- monoclinic NO₂F (nitryl fluoride) (P2₁/c): r2SCAN+rVV10 ΔE(VB1–VB2) 0.00 eV
- trigonal Ca1 Cl6 Na1 Rh1 (P3̄1c): r2SCAN+rVV10 number of electrons in occupied 4d states per Rh atom 7.6, rhodium 4d band centre (filled states only, valence band top at zero) -2.00 eV, number of electrons in occupied 3p states per Cl atom 5.5, chlorine 3p band centre (filled states only, valence band top at zero) -2.45 eV